mono-H-terminated Si(100)-(2×1) (one H bonded to each dimer atom), etch step (*Si)2(*SiH)SiCl + Cl2(g) → (*Si)2SiCl2 + *SiHCl (Cl2 breaking the Si-Si dimer bond), simulation cell with a 1.18 nm² cross-section parallel to the surface by r2SCAN+rVV10 (remark: not checked against measurements) → adsorption energy of the reactant in the initial state, negative when bound -0.26 eV, reaction energy referenced to the separated reactants -3.40 eV
hydroxylated α-cristobalite SiO2(101) with 4.9 single silanols per nm², reaction O-Mo(NtBu)2(NMe2)* + H2S → O-Mo(NtBu)2(SH)* + HNMe2 (co-reactant's ligand exchange; following O-H* + Mo(NtBu)2(NMe2)2 → O-Mo(NtBu)2(NMe2)* + HNMe2; the grafted Mo is bonded to one O of the surface), cell cross-section 1.63 nm² parallel to the surface by RPBE//r2SCAN+rVV10 (remark: not checked against measurements) → ΔE_ads before reaction (negative if bound) 0.01 eV, reaction energy ΔE, separated reactants → separated products -0.26 eV, ΔE_rxn from the separated reactants to the separated products, at the most favourable site found -0.57 eV, energy of the adsorbed products relative to the separated reactants, before desorption 0.46 eV, product desorption energy -0.72 eV